crystal & symmetry & case & method & result \\
\hline
BePd$_{2}$Si & P2$_{1}$ & - & r2SCAN & shear modulus 73 GPa; elastic modulus (E) 193 GPa \\
H$_{2}$Na$_{2}$Pd & I4/mmm & - & HSE06 & net magnetization 0.00 μ_B/atom \\
Ag2BeI4 & I-42m & - & r2SCAN+rVV10 & volume 33.9 Å^3/atom \\
Al$_{3}$CuZr$_{2}$ & R$\bar{3}$m & - & r2SCAN & volume 16.9 Å^3/atom \\
H$_{6}$MgMnV & P4/nmm & no spin & r2SCAN & volume 6.5 Å^3/atom \\
Eu$_{2}$F$_{2}$Se & I4/mmm & - & r2SCAN+U, with Eu²⁺ and U = 5 eV & position of the lowest unoccupied 4f level (r2SCAN+U) 11.1 eV; top of the occupied 4f states (r2SCAN+U) 0.4 eV \\
RuSn$_{2}$Zr$_{6}$ & P$\bar{6}$2m & - & PBEsol & full-QHA α$_{V}$/3 at 300 K (PBEsol) 9.3 ×10⁻⁶ K⁻¹; magnitude ratio of negative to positive mode contributions to the CTE at 300 K (PBEsol) 0.0 % \\
CoFeH$_{2}$O$_{4}$ & P2$_{1}$/c & - & r2SCAN & site magnetic moment (max.) 3.78 μB; J$_{s}$ 0.00 T; energy gain of the FM state over the most stable alternative spin configuration -173 meV per magnetic atom \\